Calculated properties

formula	space group	theory	result
Tl2AgTaS4	P21/c	r2SCAN+rVV10	avg. Bader charge (Tl) 0.65 e; avg. Bader charge (Ag) 0.41 e; avg. Bader charge (Ta) 2.04 e; avg. Bader charge (S) -0.94 e
LaCo2SiC	Cmcm	r²SCAN	lanthanum electric field gradient (Vzz) -9.66 ×10²¹ V/m²; lanthanum electric field gradient (EFG) asymmetry parameter 0.05; La NQCC (absolute value) 48.1 MHz; highest nuclear quadrupole resonance frequency of lanthanum 10.3 MHz; cobalt electric field gradient (Vzz) 4.51 ×10²¹ V/m²; cobalt electric field gradient (EFG) asymmetry parameter 0.37